With ωB97X-D3(BJ), we obtain for the product complex for the gas-phase ligand-exchange reaction GeCl4 + Ga(CH3)3 → GeCl3CH3 + Ga(CH3)2Cl (singlet state) a d(Ge–Cl) for the bond broken by the reaction of 3.69 angstrom, a Mayer bond order of the Ge–Cl bond broken in the reaction of 0.04, a d(Ga–C) for the bond broken by the reaction of 4.64 angstrom, a Mayer bond order of the Ga–C bond broken in the reaction of 0.00, a germanium–carbon distance for the bond that the reaction forms of 1.91 angstrom and a Mayer bond index of the Ge-C bond that the reaction creates of 1.12.

With ωB97X-D3(BJ), we obtain for the activated complex through which NiCl2 and GeH4 exchange ligands in the gas phase to form NiHCl and GeH3Cl (along the triplet reaction path) a forming Ge–Cl bond length of 2.43 angstrom and a MBO of the forming Ge–Cl bond of 0.51.